Simulation summary

| crystal | symmetry | system | theory | density of states within about 0.2 eV of the Fermi energy [states/eV per atom] |
|---|---|---|---|---|
| Sc-Fe-Zn compound Sc4FeZn3 | P4/mmm | (110) slab, 4.5 Å film | HSE06 | 0.657 |
| La3Ni4Ga2 | C2/m | - | vdW-DF2 | 0.819 |